Task: estimate the RPBE result for chlorine displaced off-center from the aluminum lattice site in ReAl6 (Cmcm, #63) (Al(8f)) (remark: not checked against measurements; a lower pair with a displaced host atom isn't counted; only metastable, as the same atoms are lower as a pair).
Answer: formation energy relative to the most stable Cl site in the extreme Al-rich limit, where a native defect has zero formation energy 1.22 eV, formation energy relative to the most stable Cl site in the extreme Re-rich limit, where a native defect has zero formation energy 0.00 eV and formation energy relative to the most stable Cl site, at the midpoint of the chemical potential range 0.21 eV